Calculated properties

a-SiO2 with a free-OH surface coverage of 1.4 groups/nm², etch step (*O)2SiF2 + HCl(g) → (*O)SiClF2 + *OH (HCl breaking the Si-O back bond; once the site has reacted with 1 HF), Si center, neighbors before reaction F (1.58 Å), F (1.58 Å), O (1.59 Å) and O (1.60 Å), scission of the 1.60 Å bond, 1.45 nm² cell by transition-state theory on HSE06-D3(BJ)//r²SCAN+rVV10 with a CCSD(T) cluster correction (remark: r2SCAN+rVV10 missed its lab check on barriers; one patch of a glass that a learned potential made; one site of one small amorphous model; the surface is metastable, as it has a lower form) -> log10 of the rate of crossing the barrier in s⁻¹ (from the gas at 1 Torr, per free site, 25 °C) -16.3, log10 of the rate of crossing the barrier in s⁻¹ (from the gas at 1 Torr, per free site, 250 °C) -8.3, log10 of the rate of crossing the barrier in s⁻¹ (from the gas at 1 Torr, per free site, 600 °C) -4.0, log10 of the rate constant of crossing the barrier in s⁻¹ (from the adsorbed state, 25 °C) -12.0, log10 of the rate constant of crossing the barrier in s⁻¹ (from the adsorbed state, 250 °C) -2.0, log10 of the rate constant of crossing the barrier in s⁻¹ (from the adsorbed state, 600 °C) 3.3
Ge(111):F, reaction H2(g) + F* → H* + HF(g) (exchange with a surface group; the two bonds swap partners) at a surface Ge atom, lateral cell area of 1.25 nm² by transition-state theory on RPBE//r²SCAN+rVV10 (remark: not checked against measurements) -> log10 of the rate of crossing the barrier in s⁻¹ (from the gas at 1 Torr, per free site, 300 °C) -11.6, log10 of the rate of crossing the barrier in s⁻¹ (from the gas at 1 Torr, per free site, 400 °C) -9.2, log10 of the rate of crossing the barrier in s⁻¹ (from the gas at 1 Torr, per free site, 500 °C) -7.5
Cl-covered Si(001)-2×1, strained by −1.5% in its plane, reaction H(g) + Cl* → HCl(g) (abstraction by a radical) at a surface Si atom, lateral cell area of 2.29 nm² by transition-state theory on r²SCAN+rVV10 (remark: this method missed its lab check on barriers) -> log10 of the rate of crossing the barrier in s⁻¹ (from the gas at 1 Torr, per free site, 400 °C) 4.5, log10 of the rate of crossing the barrier in s⁻¹ (from the gas at 1 Torr, per free site, 600 °C) 4.8, log10 of the rate of crossing the barrier in s⁻¹ (from the gas at 1 Torr, per free site, 800 °C) 5.1, log10 of the rate of crossing the barrier in s⁻¹ (from the gas at 1 Torr, per free site, 1000 °C) 5.2
a-Al2O3 with 7.2 F/nm², ligand transfer F* + SiHCl(CH3)2 → H* + SiFCl(CH3)2, which hands H to a top Al atom (originally bonded to 2 O and 2 F), A = 1.11 nm² per surface cell by transition-state theory on HSE06-D3(BJ)//r²SCAN+rVV10 (remark: r2SCAN+rVV10 missed its lab check on barriers; one patch of a glass that a learned potential made; the barrier may be largely the molecule's release from another site; the surface is metastable, as it has a lower form) -> log10 of the rate of crossing the barrier in s⁻¹ (from the gas at 1 Torr, per free site, 150 °C) -4.1, log10 of the rate of crossing the barrier in s⁻¹ (from the gas at 1 Torr, per free site, 250 °C) -3.3, log10 of the rate of crossing the barrier in s⁻¹ (from the gas at 1 Torr, per free site, 350 °C) -2.7, log10 of the rate constant of crossing the barrier in s⁻¹ (from the adsorbed state, 150 °C) -2.1, log10 of the rate constant of crossing the barrier in s⁻¹ (from the adsorbed state, 250 °C) 0.6, log10 of the rate constant of crossing the barrier in s⁻¹ (from the adsorbed state, 350 °C) 2.5
AlN(0001) with adsorbed H, reaction Al(CH3)3(g) + H* → Al(CH3)2* + CH4(g) (exchange with a surface group; the molecule's C atom bonds to the surface group's H atom, and the rest of the molecule stays on the surface) at a surface Al atom, 0.75 ML H coverage, 1.00 nm² surface cell by transition-state theory on rev-vdW-DF2//r²SCAN+rVV10 (remark: not checked against measurements; other bonds change too) -> log10 of the rate of crossing the barrier in s⁻¹ (from the gas at 1 Torr, per free site, 1100 °C) -1.5, log10 of the rate of crossing the barrier in s⁻¹ (from the gas at 1 Torr, per free site, 1350 °C) -1.3, log10 of the rate of crossing the barrier in s⁻¹ (from the gas at 1 Torr, per free site, 1600 °C) -1.2
amorphous Si3N4 slab bearing 4.3 NH2 and 4.3 NH per square nanometer of surface, etch step (*N)2(*NH)Si(NH2) + HF(g) → (*N)2(*NH)SiF + NH3(g) (HF replacing NH2, with a neighbouring group of the surface as the proton's relay), Si site, reactant r(Si-N) = 1.71, 1.71, 1.81, 1.85 Å, rupture of the 1.71 Å bond, A_cell = 1.16 nm² by transition-state theory on rev-vdW-DF2//r²SCAN+rVV10 (remark: r2SCAN+rVV10 missed its lab check on barriers; its edge-sharing tetrahedra may be unusually reactive; one patch of a glass that a learned potential made; one site of one small amorphous model; other bonds change too; the surface is metastable, as it has a lower form) -> log10 of the rate of crossing the barrier in s⁻¹ (from the gas at 1 Torr, per free site, 25 °C) -4.5, log10 of the rate of crossing the barrier in s⁻¹ (from the gas at 1 Torr, per free site, 250 °C) -1.9, log10 of the rate of crossing the barrier in s⁻¹ (from the gas at 1 Torr, per free site, 600 °C) -0.6
otherwise H-covered Si(110), reaction SiHCl3(g) → SiHCl2* + Cl* (dissociative adsorption; SiHCl2 goes to the Ge atom and Cl to the Si atom) at two bonded surface atoms (bare Si and bare Ge), 1.25 nm² cell by transition-state theory on rev-vdW-DF2//r²SCAN+rVV10 (remark: r2SCAN+rVV10 missed its lab check on barriers) -> log10 of the rate of crossing the barrier in s⁻¹ (from the gas at 1 Torr, per free site, 400 °C) 0.5, log10 of the rate of crossing the barrier in s⁻¹ (from the gas at 1 Torr, per free site, 600 °C) 0.6, log10 of the rate of crossing the barrier in s⁻¹ (from the gas at 1 Torr, per free site, 800 °C) 0.7, log10 of the rate of crossing the barrier in s⁻¹ (from the gas at 1 Torr, per free site, 1000 °C) 0.9, log10 of the rate constant of crossing the barrier in s⁻¹ (from the adsorbed state, 400 °C) 9.2, log10 of the rate constant of crossing the barrier in s⁻¹ (from the adsorbed state, 600 °C) 9.8
bare amorphous InGaZnO4, etch step *Zn + *OH + HF(g) → *Zn-F + H2O(g) (HF turning OH into H2O, with its F going to Zn; once the site has reacted with 1 HF), 1.16 nm² cell by transition-state theory on HSE06-D3(BJ)//r²SCAN+rVV10 (remark: not checked against measurements; a barrierless path may exist; one patch of a glass that a learned potential made; the products lie above the transition state; the saddle may be that of another motion) -> log10 of the rate of crossing the barrier in s⁻¹ (from the gas at 1 Torr, per free site, 25 °C) 0.9, log10 of the rate of crossing the barrier in s⁻¹ (from the gas at 1 Torr, per free site, 250 °C) 1.5, log10 of the rate of crossing the barrier in s⁻¹ (from the gas at 1 Torr, per free site, 600 °C) 1.9, log10 of the rate constant of crossing the barrier in s⁻¹ (from an intermediate, 25 °C) 7.0, log10 of the rate constant of crossing the barrier in s⁻¹ (from an intermediate, 250 °C) 9.4
H-terminated 4H-SiC(0001) (one H per surface Si atom), etch step (*C)3SiF + HF(g) → (*C)2SiF2 + *CH (HF breaking the Si-C back bond), 0.98 nm² slab model by transition-state theory on HSE06-D3(BJ)//r²SCAN+rVV10 (remark: r2SCAN+rVV10 missed its lab check on barriers; on the hexagonally stacked one of this polytype's two terraces) -> log10 of the rate of crossing the barrier in s⁻¹ (from the gas at 1 Torr, per free site, 25 °C) -37.7, log10 of the rate of crossing the barrier in s⁻¹ (from the gas at 1 Torr, per free site, 250 °C) -20.5, log10 of the rate of crossing the barrier in s⁻¹ (from the gas at 1 Torr, per free site, 600 °C) -11.2, log10 of the rate constant of crossing the barrier in s⁻¹ (from the adsorbed state, 25 °C) -32.2, log10 of the rate constant of crossing the barrier in s⁻¹ (from the adsorbed state, 250 °C) -13.6
adsorbate-free m-HfO2(-111), etch step *Hf + *OH + HBr(g) → *Hf-Br + H2O(g) (HBr turning OH into H2O; once the site has reacted with 1 HBr), A = 1.31 nm² per surface cell by transition-state theory on rev-vdW-DF2//r²SCAN+rVV10 (remark: not checked against measurements; the products lie above the transition state) -> log10 of the rate of crossing the barrier in s⁻¹ (from the gas at 1 Torr, per free site, 600 °C) 4.0, log10 of the rate constant of crossing the barrier in s⁻¹ (from the adsorbed state, 25 °C) 10.5, log10 of the rate constant of crossing the barrier in s⁻¹ (from the adsorbed state, 250 °C) 11.3, log10 of the rate constant of crossing the barrier in s⁻¹ (from the adsorbed state, 600 °C) 11.7